Simulation summary

We ran LAK on r²SCAN geometries on an O atom (bonded to 1 In, 1 Ga and 1 Zn; to 1 In, 1 Ga and 2 Zn without the defect; 1.51 Å from the defect) at interstitial H (charge -1; as a hydroxyl; nearest metals Ga at 2.3 Å, Zn at 2.4 Å, Zn at 2.5 Å, Ga at 2.6 Å and In at 2.8 Å) in In-Ga-Zn oxide (amorphous, 1:1:2 metal atomic ratio) (remark: such values missed their lab check; a learned potential made the glass; metals trap two of the electrons, and in HSE06 such forms are almost never as stable as charge +1; includes a lasting rearrangement of the glass; the sign means little, as η is near 1) and found that its ¹⁷O quadrupole coupling constant (C_Q) is 2.25 MHz.

When (cyclopentadienyl)tris(dimethylamido)hafnium adsorbed on a full inhibitor layer of hexafluoroacetylacetone (enol) (bound by Hhfac + OH* → C5HO2F6* + H2O; 2.5 per nm²), less one molecule per cell, on amorphous HfO₂ with 6.7 OH/nm² (surface cell area 1.19 nm², p = 10 Pa) is calculated with transition-state theory on optB88-vdW//r²SCAN+rVV10 (remark: not checked against measurements; one patch of a glass that a learned potential made; the reference layer relaxed to a lower form; with estimated vibrations), the log10 θ_mol,eq (fractional, non-reactive) at 250 °C is -3.4.

When breakdown of Al(CH₂CHCH₂)(C₂H₅)₂ already adsorbed on Al/Co-terminated CoAl(110) into Al(CH₂CHCH₂)(C₂H₅)* and C₂H₅* is calculated with RPBE//rev-vdW-DF2 (remark: this method puts whole depositions too far uphill; a bond is so stretched that an adsorbate may be little more than its pieces), the reaction energy for separately adsorbed reactants and products is -0.25 eV.

We ran transition-state theory on rev-vdW-DF2//r²SCAN+rVV10 on the reaction Mg(C5H5)2(g) + NH2* → NH(MgC5H5)* + C5H6(g) (exchange with a surface group; the two bonds swap partners) at a surface Ga atom on otherwise H-covered Al0.25Ga0.75N(0001) (H on three top atoms in four, a neighbouring Ga bears H, 1.04 nm² cell) (remark: not checked against measurements; a higher saddle may lie on the way; one random arrangement of the alloy; the saddle covers only a later part of the step; the surface rearranged as it relaxed) and found that its log10[k(700 °C)/s⁻¹], starting from the first state of the path is 4.3, its log10[k(900 °C)/s⁻¹], starting from the first state of the path is 6.0 and its log10[k(1100 °C)/s⁻¹], starting from the first state of the path is 7.1.